Simulation summary

According to DFT-LDA, MoZrCN (R3m) has a density of states within about 0.2 eV of the Fermi energy of 0.381 states/eV per atom and a mean magnitude of the group velocity on the Fermi surface of 4.906 10⁵ m/s.
At the PET-OMat-S (machine-learned potential) level, USbTe (I4/mmm) shows a VRH shear modulus G of 29.28 GPa, an isotropic Young's modulus in the Voigt–Reuss–Hill (VRH) scheme of 75.47 GPa, an elastic stiffness constant C11 of 90.55 GPa, an elastic stiffness constant C12 of 65.21 GPa, an elastic stiffness constant C13 of 36.27 GPa and an elastic stiffness constant C33 of 85.65 GPa.
At the LAK level, NbHf2Sb (Ama2) (remark: doubtful: it includes the strain energy of another functional's geometry) shows a formation energy of -0.21 eV per atom.
According to MACE-MPA-0 (machine-learned potential), ordered Sr0.75Ca0.25O (Cmmm) has a volume of 16.7 Å3/atom.
At the GGA-PBEsol level, AgAlTe2 (Pmn21) (remark: doubtful: it relaxed to a cell whose proportions differ from the given one's by over 8%) shows a calculated bandgap energy of 0.00 eV. Experimentally, AgAlTe2 (chalcopyrite, I-42d) has a band gap of 2.27 eV (direct).
At the HSE level, CoTa7 (I4/mmm) shows a calculated bandgap energy of 0.00 eV.
At the PET-MAD-S 1.6 (machine-learned potential) level, Zr2C3 (Cmcm) shows a volume of 11.8 Å3/atom.
According to TASK, AgCu2LaBi2 (P-3m1) has a calculated bandgap energy of 0.00 eV.
According to GGA-PBEsol, ordered Zr3Hg0.5Zn0.5 (Pm-3) has a density of states within about 0.2 eV of the Fermi energy of 0.850 states/eV per atom.
At the GGA-PBEsol level, Fe2Zn3Ge (P63/mmc) shows a volume of 13.3 Å3/atom.
At the MACE-MPA-0 (machine-learned potential) level, ordered TlAgSe0.5S0.5 (Pmma) shows a relative energy E_rel (reference: P4mm ordering) of 2.908 meV/atom.
According to GGA-PBEsol, WNbNaO6 (P-421m) has a volume of 12.4 Å3/atom.